Q: What does DFT-r2SCAN give for AlGa<sub>3</sub>Pd<sub>2</sub>Sc<sub>3</sub> (No. 174)?
A: The formation energy is -0.8 eV per atom.

Task: estimate the BLYP result for a neutral sulfur vacancy (site 4 of 4) in Cd<sub>5</sub>S<sub>4</sub>Se<sub>2</sub>Zn (No. 156) (36-atom cell, from the pure elements) (remark: doubtful: it includes the strain energy of another functional's geometry).
Answer: ΔE<sub>f</sub> 1.9 eV

Task: estimate the DFT-r2SCAN result for a bismuth-for-copper substitution in Ba<sub>2</sub>CuO<sub>3</sub> (No. 71) (11.1% Bi) (remark: doubtful: the cells may differ in a second way, such as a distortion that only some of them made, so their differences needn't come from the stated change).
Answer: density of states N(E) averaged over approximately E<sub>F</sub> ± 0.4 eV 0.141 states/eV per atom

Q: What does DFT-HSE06 give for the OSrY (110) surface (No. 12) (7.8 Å film)?
A: The vacuum work function is 2.5 eV.

Q: What does DFT (LDA) give for the (10-10) surface of CuPtF6 (R-3) (5.8 Å film)?
A: The net magnetic moment μ is 0.1 μB per atom.

Task: estimate the TM result for neutral scandium on the zinc site (next to 8 Sc, 3 Si and 3 Zn) in Sc<sub>4</sub>SiZn<sub>3</sub> (No. 166) (32-atom cell, from the pure elements) (remark: doubtful: it includes the strain energy of another functional's geometry).
Answer: ΔE<sub>f</sub> 1.3 eV

Q: What does DFT-r2SCAN give for La6InPb2 (P-62m)?
A: The formation energy is -0.6 eV per atom.

Task: estimate the DFT-r2SCAN result for Cl substituting for S (next to 3 Cu and 1 S) in NaCu4S4 (P-3m1) (6.25% Cl).
Answer: lattice parameter a 3.795 Å, cell length c 12.22 Å, ⟨d<sub>NN</sub>⟩ (dopant site, 4-fold coordination) 2.540 Å and volume change per atom 1.421 %

Q: What does SOGGA give for a platinum-for-lithium substitution (next to 1 As, 3 Li and 2 Sb) in AsCs<sub>2</sub>Li<sub>4</sub>Sb (No. 25) (1 in 16) (remark: doubtful)?
A: The total spin magnetic moment of the cell is 0.500 Bohr magnetons and the largest single-site spin moment (m<sub>max</sub>) is 0.128 Bohr magnetons.

Task: estimate the rev-vdW-DF2 result for the BN<sub>2</sub>Sc (001) surface (No. 12) (4.9 Å film).
Answer: density of states N(E) averaged over approximately E<sub>F</sub> ± 0.2 eV 0.146 states/eV per atom

Q: What does HISS give for CoFe<sub>2</sub>Pt (No. 119) (remark: doubtful: the cells may be in different spin or electronic states, so their differences needn't come from the stated change)?
A: The density of states N(E) averaged over approximately E<sub>F</sub> ± 0.2 eV is 0.291 states/eV per atom, the near-E<sub>F</sub> spin polarization is -40.70 % and the largest single-site spin moment (m<sub>max</sub>) is 3.436 Bohr magnetons.

Task: estimate the r2SCAN+SOC result for a 2D sheet of Hf<sub>2</sub>S<sub>4</sub>Se<sub>2</sub>Ta (No. 12) (4 layers).
Answer: calculated energy band gap 0.0 eV

Task: estimate the DFT-HSE06 result for a zinc-for-gold substitution in AuCuGa<sub>2</sub>La (No. 67) (1 in 6).
Answer: density of states N(E) averaged over approximately E<sub>F</sub> ± 0.4 eV 0.428 states/eV per atom

Task: estimate the DFT-PBEsol result for a vanadium-for-yttrium substitution in AlB2-type B<sub>2</sub>Y (No. 191) (1 in 8).
Answer: substitution energy 0.4 eV

Task: estimate the DFT (LDA) result for a tantalum-for-aluminum substitution in chalcopyrite AlCuTe<sub>2</sub> (1 in 8).
Answer: calculated energy separation between the highest filled and lowest empty states 0.000 eV

Q: What does DFT (LDA) give for the (100) surface of V2In (I4/mmm) (6.3 Å film) (remark: doubtful: it includes the strain energy of another functional's geometry)?
A: The surface energy σ is 2.4 J/m².

Task: estimate the r2SCAN+SOC result for a neutral gallium interstitial in AsGaInN (No. 25) (32-atom cell, from the pure elements) (remark: doubtful: it includes the strain energy of another functional's geometry).
Answer: ΔE<sub>f</sub> 1.1 eV

Q: What does DFT (LDA) give for the (110) surface of SrCaZnAs2 (Cmc21) (8.2 Å film)?
A: The conduction band minimum below the vacuum level is 2.5 eV.

Task: estimate the DFT (LDA) result for an iron-for-cobalt substitution (3-fold site) in AgCo (No. 164) (25% Fe).
Answer: density of states N(E) averaged over approximately E<sub>F</sub> ± 0.4 eV 1.083 states/eV per atom, near-E<sub>F</sub> spin polarization -64.79 %, total spin magnetic moment of the cell 7.668 Bohr magnetons and largest single-site spin moment (m<sub>max</sub>) 2.557 Bohr magnetons

Task: estimate the r2SCAN+SOC result for the Ag<sub>2</sub>Al (001) surface (No. 15) (6.9 Å film) (remark: doubtful: it includes the strain energy of another functional's geometry).
Answer: surface energy σ 0.9 J/m²

Task: estimate the DFT-PBEsol result for AlGaNiRu (No. 47).
Answer: density of states N(E) averaged over approximately E<sub>F</sub> ± 0.4 eV 0.331 states/eV per atom

Q: What does HSEsol give for Sn substituting for Ti (next to 2 C and 4 N) in TiHfCN (Pmm2) (1 in 8)?
A: The density of states N(E) averaged over approximately E<sub>F</sub> ± 0.4 eV is 0.201 states/eV per atom.

Task: estimate the vdW-DF3-opt1 result for neutral rhodium on the calcium site in AlCa<sub>2</sub>Rh<sub>3</sub>Si<sub>4</sub> (No. 115) (30-atom cell).
Answer: density of states N(E) averaged over approximately E<sub>F</sub> ± 0.4 eV 0.468 states/eV per atom

Task: estimate the HSEsol result for a phosphorus-for-arsenic substitution in AsFO (No. 9) (1 in 12).
Answer: calculated largest spacing between adjacent energy levels near the Fermi level 5.128 eV and calculated energy separation between the highest filled and lowest empty states 5.128 eV